r²SCAN run on T2-phase Ta5GeB2 finished: volume per atom = 14 A^3/atom